{"formula": "intermetallic YScPdCu", "sg": "No. 129", "xc": "r²SCAN", "net magnetic moment μ [μB per atom]": 0.00}
{"formula": "sodium copper nickel fluoride (NaCuNiF6)", "sg": "No. 146", "xc": "HSE", "maximum atomic magnetic moment μ_max [Bohr magnetons]": 1.69, "magnetization [T]": 0.00}
{"formula": "FeGe2AsO8", "sg": "No. 65", "xc": "r²SCAN+U", "volume per atom [Å3/atom]": 9.6}
{"formula": "Tl2VBr2Cl4", "sg": "Fmmm", "xc": "r²SCAN+rVV10", "theoretical density [g/cm³]": 5.32, "signed distance to the hull of all other phases (positive above) [meV per atom]": -1, "cohesive energy per atom [eV per atom]": 3.27}
{"formula": "intermetallic LaAg2In", "sg": "No. 225", "xc": "r²SCAN", "formation energy from the elements [eV per atom]": -0.40}
{"formula": "hafnium titanium germanide (HfTiGe)", "sg": "No. 139", "xc": "r²SCAN", "maximum atomic magnetic moment μ_max [Bohr magnetons]": 0.71, "magnetization [T]": 0.00, "Fermi-level spin polarization magnitude [%]": 0.0, "ferromagnetic stabilization energy relative to the lowest competing magnetic order [meV per magnetic atom]": -10}
{"formula": "tavorite-type LiMgSO4F", "xc": "HSE", "volume per atom [Å3/atom]": 11.1}
{"formula": "AlHTe", "sg": "Pmn21", "xc": "HSE", "calculated VBM–CBM gap [eV]": 3.29}
{"formula": "barium gold tin sulfide (BaAu2SnS4)", "sg": "No. 20", "xc": "r²SCAN+rVV10", "formation energy from the elements [eV per atom]": -0.89}
{"formula": "RbNiFeF7", "sg": "P4mm", "xc": "r²SCAN", "net magnetic moment μ [μB per atom]": 0.00}
{"formula": "sodium indium aluminum selenide (NaInAl2Se4)", "sg": "No. 97", "xc": "r²SCAN", "formation energy from the elements [eV per atom]": -0.98}
{"formula": "LiVCl3", "sg": "R3c", "case": "transition: Curie", "xc": "r²SCAN+U fit to orders, mean field", "mean-field Curie temperature from energy mapping [K]": 24}
{"formula": "TiV2S4", "sg": "Pmna", "xc": "r²SCAN", "volume per atom [Å3/atom]": 16.7}
{"formula": "potassium manganese phosphide (KMn2P2)", "sg": "No. 164", "xc": "r²SCAN", "formation energy from the elements [eV per atom]": -0.62}
{"formula": "PBrCl3", "sg": "No. 4", "xc": "r²SCAN+D4", "formation energy from the elements [eV per atom]": -0.69}
{"formula": "strontium magnesium aluminum nitride (SrMg2Al2N4)", "sg": "No. 8", "xc": "HSE", "net magnetic moment μ [μB per atom]": 0.00}
{"formula": "LaAcMo2N6", "sg": "Pc", "xc": "r²SCAN+D4", "calculated minimum direct band gap [eV]": 1.54}
{"formula": "barium chromium phosphide (BaCr2P2)", "sg": "No. 139", "xc": "r²SCAN+rVV10", "net magnetic moment μ [μB per atom]": 0.00}
{"formula": "LaMo4N5", "sg": "P4/mmm", "case": "no spin", "xc": "r²SCAN", "bulk modulus [GPa]": 245}
{"formula": "ilmenite-type zinc metasilicate", "sg": "No. 148", "xc": "GGA-PBE", "theoretical density [g/cm³]": 5.04, "signed distance to the hull of all other phases (positive above) [meV per atom]": 149, "cohesive energy per atom [eV per atom]": 5.12, "measured": "density 5.253 g/cm³ (ilmenite, X-ray density, powder X-ray diffraction)"}
{"formula": "CrO3H", "sg": "No. 1", "xc": "r²SCAN", "maximum atomic magnetic moment μ_max [Bohr magnetons]": 1.57, "magnetization [T]": 0.00, "ferromagnetic stabilization energy relative to the lowest competing magnetic order [meV per magnetic atom]": -4}
{"formula": "Ni3Co3S8", "sg": "R-3m", "xc": "PBEsol+DMFT at 600 K with a fixed double counting", "magnetic-ion share of the DMFT DOS at the gap edge where that share is smaller (0 if gapless or if a wide band sets the gap) [%]": 0.0}
{"formula": "ErNiGe2", "sg": "Immm", "xc": "GGA-PBE", "remark": "4f levels left out", "calculated VBM–CBM gap [eV]": 0.00}
{"formula": "NaGeVO4", "sg": "No. 62", "xc": "r²SCAN+U", "maximum atomic magnetic moment μ_max [Bohr magnetons]": 1.54, "magnetization [T]": 0.00, "ferromagnetic stabilization energy relative to the lowest competing magnetic order [meV per magnetic atom]": -3}
{"formula": "VCo2Cu", "sg": "Fm-3m", "xc": "r²SCAN", "calculated VBM–CBM gap [eV]": 0.00}
{"formula": "nickel molybdenum oxide (NiMo2O6)", "sg": "No. 58", "xc": "r²SCAN+U", "formation energy from the elements [eV per atom]": -1.84}
{"formula": "potassium palladium fluoride (KPd2F5)", "sg": "No. 74", "xc": "a study of an altermagnet's splitting in HSE06 (with r²SCAN's k-mesh correction)", "remark": "from a coarse k-mesh", "average altermagnetic spin splitting (HSE06) [eV]": 0.037}
{"formula": "zirconium tin oxide (ZrSnO4)", "sg": "No. 13", "xc": "r²SCAN+rVV10", "formation energy from the elements [eV per atom]": -2.83}
{"formula": "LaBe2H7", "sg": "Cm", "xc": "GGA-PBEsol", "net magnetic moment μ [μB per atom]": 0.00}
{"formula": "cadmium palladium oxide (CdPd3O4)", "sg": "No. 223", "xc": "r²SCAN", "theoretical density [g/cm³]": 8.62, "signed distance to the hull of all other phases (positive above) [meV per atom]": -1, "cohesive energy per atom [eV per atom]": 3.85, "DOS at EF [per eV per atom]": 0.14}
{"formula": "AgSeO3", "sg": "No. 62", "xc": "r²SCAN", "maximum atomic magnetic moment μ_max [Bohr magnetons]": 0.44, "magnetization [T]": 0.17, "ferromagnetic stabilization energy relative to the lowest competing magnetic order [meV per magnetic atom]": 8}
{"formula": "NaLi4Cl5", "sg": "C2/m", "xc": "HSE", "calculated minimum direct band gap [eV]": 7.38}